DFT results

SrAuP [Pmmm, orthorhombic] by LAK (remark: doubtful: it includes the strain energy of another functional's geometry) => energy of formation -0.9 eV/atom
TiCu6GeSe8 [I-4m2, tetragonal], P incorporated on the Se sublattice (PSe) (next to 3 Cu and 1 Ti), 1 in every 16 substituted by DFT-LDA => density of states within about 0.4 eV of the Fermi level 0.553 states/eV per atom
TiNbVSn [F-43m, cubic], (110) slab, 4.5 Å thick film by DFT (PBEsol) => work function 4.3 eV
V4MnAl [P4/mmm, tetragonal] by r2SCAN meta-GGA => volume 13 Å³/atom
Ta2AuAl [P4/mmm, tetragonal], (110) slab, 8.1 Å thick film by r2SCAN meta-GGA => surface energy 2.1 J/m2
Ta2Nb4As3P3 [C2, monoclinic], neutral antisite P on the Nb sublattice (PNb) (site 3 of 3), pure-element reservoirs, 36-atom supercell by DFT (PBEsol) => defect formation energy 3.8 eV
Sr2CuO2Cl [R-3m], N substituting for O, 1 in 8 by r2SCAN meta-GGA => net spin moment of the cell 1 μB, largest spin moment on one atom 0.436 μB
Hf6MnSn2 [P-62m], neutral Hf vacancy (13-fold site), 27-atom cell by r2SCAN+rVV10+SOC (remark: doubtful: the average over energy may be far from the value at the Fermi level itself, and can even change the other way) => density of states within about 0.4 eV of the Fermi level 0.794 states/eV per atom
Sc2Pd3Sn2 [R3m, rhombohedral], (11-20) slab, 9.1 Å thick film by r2SCAN+SOC => calculated band gap 0.0 eV
CuAg3Nb4O12 [P1, triclinic] by DFT (PBEsol) (remark: doubtful) => mean electron mass 1.01 m_e
diindium trioxide [C2/m, monoclinic], (001) slab, 19.8 Å thick film by DFT (PBEsol) => surface energy 0.9 J/m2
Mg2Pb5S5Se2 [Cm, monoclinic], neutral antisite Se on the Pb sublattice (SePb) (site 5 of 5), pure-element reservoirs, 42-atom supercell by optB86b-vdW (remark: doubtful: it includes the strain energy of another functional's geometry) => defect formation energy 2.4 eV
V5Ru6Zn [Cmmm, orthorhombic], (010) slab, 12.6 Å thick film by DFT-LDA => density of states within about 0.2 eV of the Fermi level 0.907 states/eV per atom
TaSn3S8 [C2/m, monoclinic], Cl incorporated on the S sublattice (ClS) (site 3 of 4), 1 in every 24 substituted by r2SCAN+D3(BJ) => density of states within about 0.4 eV of the Fermi level 0.206 states/eV per atom
TlCdInBr6 [P312, trigonal], (11-20) slab, 10.5 Å thick film by HSE06 hybrid DFT => calculated smallest direct gap 3.977 eV
YHfN2 [R-3m, rhombohedral], (11-20) slab, 8.2 Å thick film by optB88-vdW (remark: doubtful: it includes the strain energy of another functional's geometry) => surface energy 2.7 J/m2